DFT results

A surface Ni atom (bonded to H and 4 Si, and to Ge of the adsorbate; 0.3 Å above the adsorbate-free surface's top heavy atom) beside intact adsorbed GeH4 on clean NiSi(010) slab (Miller indices referred to the Pnma cell with b shortest) (coverage 0.89 per nm²) was studied in PBEsol ΔSCF on r2SCAN+rVV10 geometries (remark: its lab check passed, but had no case like this; the thin slab distorts; the surface is metastable, as it has a lower form; partly dissociated, with a bond stretched by over 18%; at best metastable, as a reacted form is lower), where its Ni 2p3/2 BE shift from the substrate signal equals -0.22 eV.
atomic F adsorbed on diamond(111), with one H on each top C atom (coverage 1.14 per nm², reacted: HF (with H from the surface, unbound)) was studied in rev-vdW-DF2//r2SCAN+rVV10 (remark: not checked against measurements; other products may be lower), where its reactive adsorption energy from the gas (negative if exothermic) equals -2.25 eV.
the gas-phase reaction Se(iPr)2 → Se(iPr) + iPr was studied in CCSD(T)//PBE0-D3(BJ), where its bond strength as the dissociation enthalpy at T = 298 K equals 269.3 kJ mol⁻¹.
the wet-etch step in which aqueous H$_2$PO$_4$⁻ breaks the Ga-O bond of the Ga$_2$O$_3$ cluster model Ga(OH)$_2$(H$_2$O)-OGa(OH)$_2$(H$_2$O) (3 further explicit waters, etchant at 1 mol/L, a path on which the metal first binds the new group) was studied in ωB97M-V/SMD//B3LYP-D4 (remark: this method missed its lab check; includes the metal's uptake of water; the metal may hold too few waters; forms with a further bridge, which can be much lower, were left out), where its ΔG$_{RC}$ relative to isolated reactants (T = 25 °C) equals -18.7 kJ mol⁻¹, its free energy of the Ga–O bond-forming transition state TS1 relative to the isolated reactants at 25 °C equals 3.3 kJ mol⁻¹, its Gibbs free energy change from the separated reactants to the bond-intact intermediate bearing a new non-water ligand on the metal center at 25 °C equals -37.4 kJ mol⁻¹, its ΔG‡(TS2) with respect to the separated reactants for Ga–O bond scission at 25 °C equals -15.2 kJ mol⁻¹ and its Gibbs free energy of the product complex relative to the separated reactants at 25 °C equals -18.4 kJ mol⁻¹.
Within transition-state theory on RPBE//r2SCAN+rVV10, the reaction Ge2H6(g) + H* → GeH3* + GeH4(g) (exchange with a surface group; the molecule's Ge atom gives one of its own H atoms to the leaving group, and takes the surface's) at a surface Si atom on Si(110) surface with H termination (1.25 nm² cell) (remark: not checked against measurements; a lower path may exist) is found to have a base-10 logarithm of the per-site rate (s⁻¹, per free site) of barrier crossing from the gas at 1 Torr and 400 °C of -8.7, a base-10 logarithm of the per-site rate (s⁻¹, per free site) of barrier crossing from the gas at 1 Torr and 600 °C of -5.8, a base-10 logarithm of the per-site rate (s⁻¹, per free site) of barrier crossing from the gas at 1 Torr and 800 °C of -4.0 and a base-10 logarithm of the per-site rate (s⁻¹, per free site) of barrier crossing from the gas at 1 Torr and 1000 °C of -2.7.
Within PBEsol on HSE06 geometries, a titanium-for-hafnium substitution in HZO (No. 7) (polar orthorhombic phase, Hf and Zr in alternate (001) planes, charge +1, spin 1/2, about C1 symmetry, nucleus: Hf with 7 O at 2.02 to 2.52 Å, 4.66 Å from the atom with the most spin) (remark: a lower, rearranged state exists) is found to have a spin density integrated over the atom's Voronoi cell of 0.001 electrons.
The reaction N-HfCl(NH2)2* + NH3 → N-Hf(NH2)3* + HCl (co-reactant's ligand exchange; following N-H* + HfCl4 → N-HfCl3* + HCl and then N-HfCl3* + NH3 → N-HfCl2(NH2)* + HCl and then N-HfCl2(NH2)* + NH3 → N-HfCl(NH2)2* + HCl; the grafted Hf is bonded to one N and three NH2 of the surface) on β-Si3N4(0001) with 6.0 NH2 and 6.0 NH per nm² (1.50 nm² cell) was studied in transition-state theory on r2SCAN+rVV10 (remark: this method missed its lab check on barriers; the products lie above the transition state), where its base-10 logarithm of the per-site rate (s⁻¹, per free site) of barrier crossing from the gas at 1 Torr and 100 °C equals -3.8, its base-10 logarithm of the per-site rate (s⁻¹, per free site) of barrier crossing from the gas at 1 Torr and 200 °C equals -2.5, its base-10 logarithm of the per-site rate (s⁻¹, per free site) of barrier crossing from the gas at 1 Torr and 300 °C equals -1.7, its base-10 logarithm of the per-site rate (s⁻¹, per free site) of barrier crossing from the gas at 1 Torr and 400 °C equals -1.0, its log10 k (s⁻¹) for barrier crossing from the adsorbed state, 100 °C equals 0.3 and its log10 k (s⁻¹) for barrier crossing from the adsorbed state, 200 °C equals 2.7.
A C atom (bonded to 3 H and N; one of 8 alike) of intact adsorbed Hf(NMe2)4 on bare (0001)-oriented ruthenium surface (coverage 0.99 per nm²) was studied in PBEsol ΔSCF on r2SCAN+rVV10 geometries (remark: its lab check passed, but had no case like this), where its C 1s core-level binding energy relative to E$_F$ (calibrated against one experimental peak) equals 285.37 eV.